underdense amorphous InGaZnO4 of density 4.75 g/cm³, H atom (neighbours Zn at 1.77 Å (which has 3 O), In at 1.91 Å (4 O); nearest O at 2.80 and 2.83 Å) at an O vacancy holding one H (charge -1; as H on metal; the missing O was bonded to 1 In and 3 Zn; nearest metals Zn at 1.7 Å, In at 2.0 Å, Zn at 2.3 Å, Zn at 3.1 Å and Zn at 3.2 Å); LAK on r²SCAN geometries (remark: such values missed their lab check, which had only other elements; a learned potential made the glass; it may ionize in a larger cell; metals trap two of the electrons, and in HSE06 such forms are almost never as stable as charge +1); quadrupole coupling C_Q of ²H: 0.047 MHz; field-gradient asymmetry η: 0.53